Calculated properties

an As dangling bond (backed by two Ga and one As) with added F near the interface of Al2O3 on As-terminated GaAs(001) (in GaAs, 1.2 Å from the lower As-terminated GaAs(001)/Al2O3 interface (no. 2)) was studied in HSE06 hybrid DFT (remark: one site in one model; one charge is only metastable; a lower structure may be missing; the passivant doesn't stay bonded at the defect; the defect moves or rebonds away from this site; its depth differs with its charge; this method missed its lab check), where its -1/-2 trap level above the GaAs valence band edge equals -0.17 eV.
Within r2SCAN meta-GGA, interstitial H near the interface of HfO2 on GaAs(110) (1.7 Å into the amorphous HfO2 from interface 2, the lower (110) face of GaAs against HfO2, bonded to 1 O at charge +1, bonded to 1 Ga + 1 Hf at charge -1) (remark: one site in one model; its depth differs with its charge; the same calculation in HSE06 missed its lab check) is found to have a +1/-1 trap level above the GaAs valence band edge of 0.59 eV.